At the DFT (PBEsol) level, Cs2PdSe2 [Immm, orthorhombic] shows a computed smallest valence-to-conduction band separation at the same k-point of 1.30 eV.

At the HSE06 hybrid DFT level, ORb4Sb2Sr2 [I4/mmm, tetragonal] shows a computed band gap of 1.33 eV.

At the r2SCAN meta-GGA level, vacancy-ordered double perovskite cesium hafnium chloride shows an ε∞ (r2SCAN) of 2.88.

According to r2SCAN+rVV10, BaBi2Ca2 [Cmc21, orthorhombic] has an average volume per atom of 37.5 Å³/atom.